First-principles data

formula & symmetry & system & functional & result \\
\hline
tetragonal BaV$_{2}$OTe$_{2}$ & P4/mmm & - & r2SCAN+rVV10 & total magnetic moment per atom 0.00 μB/atom \\
orthorhombic K$_{2}$TiO$_{2}$S & Cmcm & temperature: 300 & r2SCAN+rVV10 & c-axis phonon thermal conductivity κ$_{ph}$ at T = 300 K (Boltzmann transport equation, r²SCAN meta-GGA) 6.41 W/(m·K) \\
monoclinic BiSnCl$_{5}$ & P2$_{1}$/c & - & r2SCAN+rVV10 & ΔE$_{f}$ -1.19 eV atom⁻¹ \\
Fr2Te & P63/mmc & - & r2SCAN+rVV10 & bulk modulus B 15 GPa \\
trigonal Ni$_{12}$Be$_{5}$AlSi$_{6}$ & P3 & (0001)-oriented surface, treated as non-magnetic & DFT-r2SCAN & surface formation energy 2.12 J/m^2 \\
Co2SnBr6 & I4mm & (100) surface & r2SCAN+rVV10 & ionization potential (IP) 6.64 eV \\
orthorhombic Be$_{23}$Si$_{5}$N$_{22}$ & Pmm2 & - & derived from r2SCAN and from diffusion Monte Carlo on cohesion (with LDA's fixed nodes) & DMC cohesive energy density 0.742 eV/Å³ \\
AlOI & Pca21 & - & r2SCAN+rVV10 & ΔE$_{f}$ -2.13 eV atom⁻¹ \\
tetragonal NbV$_{4}$CrAu$_{2}$ & P-4m2 & - & DFT-r2SCAN & bulk modulus B 154 GPa \\
monoclinic SrCoPd & P2$_{1}$/m & - & DFT-r2SCAN & mean atomic volume 21.6 Å3/atom \\
LiNbMnAl & F-43m & - & DFT-r2SCAN & bulk modulus B 93 GPa \\
tetragonal Nb$_{3}$Ga$_{2}$ & P4/mbm & - & DFT-r2SCAN & ΔE$_{f}$ -0.45 eV atom⁻¹ \\
monoclinic TiWN$_{3}$ & C2/m & - & DFT-r2SCAN & ΔE$_{f}$ -1.03 eV atom⁻¹ \\
hexagonal TiNb$_{4}$Te$_{2}$S$_{6}$ & P6$_{3}$/mmc & - & DFT-r2SCAN & maximum on-site magnetic moment 0.71 μ_B; μ_0M_s 0.00 T; modulus of the electron spin polarization P(E$_{F}$) 0.00 %; energy gain of the FM state over the most stable alternative spin configuration -50.2 meV per magnetic atom \\
tetragonal Li$_{2}$NiRh$_{5}$B$_{2}$ & P4/mbm & (110)-oriented surface & DFT-r2SCAN & WF 4.25 eV \\
TaOsAs & F-43m & (111) surface & DFT-r2SCAN & surface formation energy 1.98 J/m^2 \\
LiMn4FeW2O12 & P1 & - & r2SCAN+U & total magnetic moment per atom 0.50 μB/atom \\
orthorhombic Ir$_{2}$AsO$_{5}$ & Immm & - & r2SCAN+rVV10 & ΔE$_{f}$ -0.74 eV atom⁻¹ \\
orthorhombic Y$_{2}$GaP & Cmcm & - & DFT-r2SCAN & mean atomic volume 23.6 Å3/atom \\
trigonal W$_{3}$SiN$_{5}$ & P312 & - & DFT-r2SCAN & ΔE$_{f}$ -0.74 eV atom⁻¹ \\
tetragonal SrMoFe & P4/nmm & - & DFT-r2SCAN & maximum on-site magnetic moment 1.82 μ_B; μ_0M_s 0.00 T; modulus of the electron spin polarization P(E$_{F}$) 0.00 %; energy gain of the FM state over the most stable alternative spin configuration -93 meV per magnetic atom \\
orthorhombic ZnFeO$_{2}$ & Fdd2 & - & r2SCAN+U & maximum on-site magnetic moment 3.29 μ_B; μ_0M_s 0.00 T; energy gain of the FM state over the most stable alternative spin configuration -69 meV per magnetic atom \\
orthorhombic Li$_{2}$MnGeO$_{4}$ & Pmn2$_{1}$ & - & r2SCAN+U & calculated density 3.83 g cm⁻³; energy relative to competing phases -29 meV atom⁻¹ \\
monoclinic AuHfTiO$_{5}$ & P2$_{1}$/c & - & r2SCAN+U & calculated density 8.40 g cm⁻³; energy relative to competing phases 57 meV atom⁻¹ \\